Simulation summary

CsRbAuCl (space group R3m), (11-20) surface, 9.6 Å film
functional: PBEsol
surface energy γ: 0.2 J/m^2

Ti6WIr5 (010) surface (space group #65), 12.9 Å slab
functional: r²SCAN+D3(BJ)-ATM+SOC
surface energy γ: 2.3 J/m^2